DFT results

Task: estimate the DFT-HSE06 result for the complex formed by a substitutional arsenic dopant and a substitutional zinc dopant in elemental silicon-I (charge 0, spin 1/2, about Cs symmetry, nucleus: Si with 1 Zn at 2.34 Å and 3 Si at 2.34 Å, 3.96 Å from the atom with the most spin) (remark: rough, as it's sensitive to the k-mesh; the isotropic part lacks core polarization).
Answer: isotropic hyperfine constant a(²⁹Si) 11.0 MHz and b(²⁹Si) (A∥ = a + 2b) -1.06 MHz

Task: estimate the PBEsol on HSE06 geometries result for the complex formed by a silicon-site vacancy and the hydrogen interstitial in 4H-carborundum (4H polytype, charge -1, spin 1, on the hexagonal site of Si, about C3v symmetry, nucleus: Si with 4 C at 1.83 to 1.91 Å, 1.83 Å from the atom with the most spin, mean of 6 alike) (remark: the isotropic part lacks core polarization).
Answer: isotropic hyperfine constant a(²⁹Si) 8.18 MHz and b(²⁹Si) (A∥ = a + 2b) -0.43 MHz

Q: What does PBEsol on HSE06 geometries give for the oxygen self-interstitial in α-quartz silicon(IV) oxide (charge +1, spin 1/2, about C1 symmetry, nucleus: Si with 4 O at 1.60 to 1.63 Å, 4.03 Å from the atom with the most spin) (remark: the isotropic part lacks core polarization)?
A: The isotropic hyperfine constant a(²⁹Si) is 0.81 MHz and the b(²⁹Si) (A∥ = a + 2b) is -0.19 MHz.

Task: estimate the r²SCAN on HSE06 geometries result for a zirconium-site vacancy in tetragonal zirconium(IV) silicate (ZrSiO4) (No. 141) (charge -3, spin 1/2, about Cs symmetry, nucleus: Si with 4 O at 1.60 to 1.69 Å, 1.69 Å from the atom with the most spin) (remark: this charge is never the stable one; the state is in doubt; the isotropic part lacks core polarization).
Answer: isotropic hyperfine constant a(²⁹Si) 33.4 MHz and b(²⁹Si) (A∥ = a + 2b) -0.84 MHz

Q: What does PBEsol on HSE06 geometries give for the iron interstitial in beta-trisilicon tetranitride (charge +2, spin 2, about Ci symmetry, nucleus: Si with 4 N at 1.72 to 1.78 Å, 3.47 Å from the atom with the most spin, mean of 2 alike, the highest in isotropic coupling's size of 3 such) (remark: the isotropic part lacks core polarization)?
A: The isotropic hyperfine constant a(²⁹Si) is 0.61 MHz and the b(²⁹Si) (A∥ = a + 2b) is -0.31 MHz.

Q: What does PBEsol on HSE06 geometries give for the complex formed by a nitrogen antisite on the oxygen site and the hydrogen interstitial in orthorhombic disilicon dinitride oxide (Si2N2O) (No. 36) (charge -1, spin 1/2, about Cs symmetry, nucleus: Si with 4 N at 1.70 to 1.82 Å, with the most spin, mean of 2 alike) (remark: this charge is never the stable one; the isotropic part lacks core polarization)?
A: The isotropic hyperfine constant a(²⁹Si) is -88.5 MHz and the b(²⁹Si) (A∥ = a + 2b) is -17.0 MHz.

Task: estimate the r²SCAN on HSE06 geometries result for interstitial F in zinc-blende SiGe (F-43m) (an ordered alloy, charge 0, spin 1/2, about Cs symmetry, nucleus: Si with 4 Ge at 2.38 to 2.40 Å, 5.51 Å from the atom with the most spin) (remark: this charge is never the stable one; the isotropic part lacks core polarization).
Answer: isotropic hyperfine constant a(²⁹Si) -35.2 MHz and b(²⁹Si) (A∥ = a + 2b) -2.69 MHz